Within ωB97M-V//ωB97X-D3(BJ), the gas-phase silylation RhCl(CO)2 + Si2Cl6 → Rh(SiCl3)(CO)2 + SiCl4 (remark: not checked against measurements) is found to have a relative enthalpy ΔH of the singlet TS in step 1 of 2 at 298 K (separated reactants as zero) of -16.0 kJ/mol.

Within LAK on r2SCAN geometries, an In atom (bonded to 4 O; 3.83 Å from the defect) at an O vacancy holding one H (charge +1; as H on metal; the missing O was bonded to 3 In; nearest metals In at 2.0 Å, In at 2.2 Å, In at 2.3 Å, Ga at 3.2 Å and Zn at 3.6 Å) in low-density a-InGaZnO$_4$ model with ρ = 4.75 g·cm⁻³ (remark: such values missed their lab check, which had only other elements; a learned potential made the glass) is found to have a ¹¹⁵In NQCC (C_Q) of -115 MHz.

Within ωB97X-D3(BJ), the activated complex in the gas-phase protolytic reaction between SiHCl$_3$ and N$_2$H$_4$ that yields SiHCl$_2$NHNH$_2$ and HCl (reaction path with 2S+1 = 1) is found to have a length of the developing hydrogen–chlorine bond of 1.75 Å and a forming-bond H-Cl Mayer BO of 0.38.

Within r2SCAN-D4//ωB97X-D3(BJ), the IrOCl + Cl⁺ + 2e⁻ channel in the electron ionization of gas-phase IrOCl$_2$ (remark: not checked against measurements) is found to have a thermodynamic threshold (T = 0 K) of 16.32 eV.